Computed values

lanthanum platinum germanide (LaPtGe2) in P21/m, no. 11, neutral missing Ge atom (VGe) (4-fold site), 32 atoms/cell by r2SCAN -> density of states within about 0.4 eV of the Fermi level 0.409 states/eV per atom
LaY2In9 intermetallic in P4/mmm, no. 123, In-site Pb (PbIn) (site 3 of 4), substituted fraction x = 1/18 by optPBE-vdW -> density of states within about 0.4 eV of the Fermi level 0.480 states/eV per atom
Si4C in R-3m, (11-20) surface, 7.0 Å film by MEAM (force field) -> surface energy 1.94 J/m²
CV2, (110) film, approximately 7 Å thick, with Cr on the outermost V sites by PBEsol -> mean distance to the nearest neighbour 1.920 Å, height between the outermost atoms 5.704 Å, distance from a replaced site to the nearest atom of the rest of the film 1.853 Å
Hg2CdSeTe2 in Cmc21, no. 36, (100) surface plane, film thickness 6.7 Å by HSE06 -> electron affinity 3.88 eV
Ti2CrCN2 in I4mm, neutral N interstitial, 30-atom cell by PBEsol (remark: not the ground state) -> density of states within about 0.4 eV of the Fermi level 0.434 states/eV per atom, spin polarisation near the Fermi level 11.55 %, net spin moment of the cell 3.076 μB, largest spin moment on one atom 1.820 μB
AgCuGa4 intermetallic in P4/mmm, no. 123 by PBEsol (remark: without LO-TO splitting) -> highest zone-center phonon frequency 220 cm⁻¹
rhodium chromium sulfide (RhCr3S6) in R-3, no. 148 by OFR2 -> density of states within about 0.4 eV of the Fermi level 0.320 states/eV per atom, spin polarisation near the Fermi level 39.70 %, largest spin moment on one atom 2.674 μB
zirconium nickel silicide (ZrNiSi2) in Cmcm, no. 63, (001) surface plane, film thickness 7.6 Å by HSE06 -> computed band gap 0.00 eV
Mg2RuSn in P63/mmc by PBEsol -> density of states within about 0.2 eV of the Fermi level 0.602 states/eV per atom, shear modulus (Hill average) 38.94 GPa, Young's modulus (Hill average) 102.3 GPa, elastic constant C11 180.4 GPa, elastic constant C12 105.6 GPa, elastic constant C13 40.32 GPa
scandium copper sulfide (Sc5CuS8) in F-43m, no. 216, neutral He interstitial (He_i), 28-atom cell, chemical potentials of the pure elements by mBEEF (remark: doubtful: it includes the strain energy of another functional's geometry) -> formation energy 0.55 eV
MnAu3 intermetallic, (100) film, with a thickness of about 8 Å by HSE06 -> computed band gap 0.00 eV
MoPt2Cu intermetallic in P4/mmm, no. 123, (110) surface plane, film thickness 3.9 Å by HISS -> work function 5.10 eV
CsC2N5 in C2/c, no. 15 by r2SCAN -> lattice constant a 8.423 Å, lattice constant b 11.10 Å, lattice constant c 6.902 Å
scandium vanadate in P2/c, no. 13, neutral missing vanadium atom (Va_V), 48-atom cell, chemical potentials of the pure elements by HSE06 -> formation energy 16.04 eV
Hf3NbCN2 in I4mm, (100) surface, 11.2 Å film by r2SCAN -> surface energy 1.69 J/m²